- solid molybdenum formation via MoCl5(g) + 5/4 CH3OH(g) → Mo(s) + 5/4 CO(g) + 5 HCl(g): RPBE//rev-vdW-DF2 (remark: this method missed its lab check, putting depositions too far uphill) electronic reaction energy 2.28 eV, reaction free energy with each gas at 1 bar (200 °C) -0.76 eV, reaction free energy with each gas at 1 bar (300 °C) -1.28 eV, reaction free energy with each gas at 1 bar (400 °C) -1.80 eV